Q: What does ωB97X-D3(BJ) give for the product complex of the gas-phase protolysis Cu(iPr-amd) + CH3OH → Cu(CH3O) + HiPr-amd (singlet; HiPr-amd: N,N'-diisopropylacetamidine, iPr-amd: N,N'-diisopropylacetamidinate)?
A: The r(H–N) for the bond made in the reaction is 1.01 angstrom and the H–N Mayer BO (bond made in the reaction) is 0.98.

Task: estimate the r²SCAN result for a Va_Al center in wurtzite AlN [P6_3mc] (M_tot = 2 μ_B at q = +1, M_tot = 3 μ_B at q = 0) (remark: may be a broken-symmetry spin state; such energies were too low in their lab check).
Answer: vertical PL energy, conduction band electron captured by the defect at q = +1 4.17 eV and vertical valence-band-to-defect transition energy, initial charge +1 0.74 eV